Computed values

## Ca3MgO4 (space group Cmmm), +1.6% uniaxial strain along [001]
DFT-PBEsol results
remark: without LO-TO splitting
highest-frequency Γ mode without LO–TO splitting: 516 cm^-1

## RbLaSe2 (space group No. 166)
DFT (LDA) results
hole effective mass (harmonic mean over directions): 0.584 m_0

## Mo2S2SeTe (space group No. 156)
optB88-vdW results
volume: 20.9 Å³/atom

## Cd3Zn3O2Te4 (space group No. 8)
r²SCAN+D3(BJ) results
remark: doubtful: it includes the strain energy of another functional's geometry
enthalpy of formation: -0.57 eV/atom

## PbBrI (space group No. 11), +1% (100) biaxial strain
rVV10 results
volume: 40.2 Å³/atom

## MgGa2O4 (space group Cmcm)
r²SCAN0 results
theoretical Eg (direct): 6.104 eV

## Cs2Rb2Li2BiSb (space group Pm)
DFT-r2SCAN results
average distance from Sb to its 2 nearest neighbors: 2.679 Å
average distance from Bi to its 2 nearest neighbors: 2.744 Å

## Rb2Ga2SiGe (space group No. 187)
DFT-HSE06 results
theoretical band gap Eg: 0.53 eV

## strontium molybdate(VI) (space group No. 63)
DFT-PBEsol results
cell parameter a: 7.599 Å
b-axis lattice constant: 6.736 Å
unit-cell edge length c: 7.645 Å
density: 4.202 g/cm3
avg. NN distance rNN: 1.888 Å
experiment: SrMoO4 (scheelite, I41/a): density 4.662 g/cm³

## w-boron nitride (space group No. 186), (11-20) in-plane biaxial strain of +1%, no out-of-plane cell relaxation
DFT-r2SCAN results
avg. NN distance rNN: 1.568 Å
minimum distance from N to its nearest neighbors: 1.568 Å
d_max from N to its first coordination shell: 1.594 Å

## Hf3TiC4 (space group Pmmm)
DFT-PBEsol results
remark: without LO-TO splitting
highest-frequency Γ mode without LO–TO splitting: 710 cm^-1

## Sn2Si3Ge3 (space group No. 6), [001] axis strained uniaxially by +2%
DFT-r2SCAN results
remark: without LO-TO splitting
highest-frequency Γ mode without LO–TO splitting: 386 cm^-1

## Ti4LiCu (space group Cmmm)
PET-OMat-S (machine-learned potential) results
G_Hill: 40.40 GPa
E_VRH: 105.0 GPa
Voigt-Reuss-Hill Poisson ratio ν_VRH: 0.299
polycrystalline longitudinal elastic wave velocity vl: 5.548 km s⁻¹
polycrystalline shear wave velocity: 2.971 km s⁻¹
Debye temperature (elastic): 393.4 K

## Mo3S3SeTe2 (space group No. 8)
TASK results
hole effective mass (harmonic mean over directions): 0.933 m_0

## palladium (space group No. 225), [111] axis strained uniaxially by +1.6%
DFT-PBEsol results
in-plane ρ0 × λ (⊥ c): 3.874 10⁻¹⁶ Ω m²
ρλ along the c-axis: 4.657 10⁻¹⁶ Ω m²
energy relative to the unstrained structure: 2.226 meV per atom
uniaxial stress (+ tensile, − compressive): 3.108 GPa

## ScHf3Zr2 (space group P-62m)
DFT-r2SCAN results
ρλ along the c-axis: 24.13 10⁻¹⁶ Ω m²